When magnesium metasilicate [C2/m, no. 12] is calculated with r2SCAN, of the electrons alone, at long wavelengths, the refractive index is 1.675 and the birefringence is 0.037. Experimentally, MgSiO3 (enstatite (orthorhombic)) has a refractive index of 1.65 (at 589 nm, single value). Experimentally, MgSiO3 (enstatite, Pbca) has a size of the birefringence of 0.01 (at 589 nm). We ran r2SCAN, of the electrons alone, at long wavelengths on α-B2O3 [P3121] and found that its refractive index is 1.656 and its birefringence is 0.023. Measurements on B2O3 (P3121) find a refractive index of 1.648 (hexagonal, at 589 nm, only one index listed) and a size of the birefringence of 0.033 (hexagonal). When MgBaNa2I6 [P21, no. 4] is calculated with r2SCAN, of the electrons alone, at long wavelengths, the refractive index is 1.889 and the birefringence is 0.007.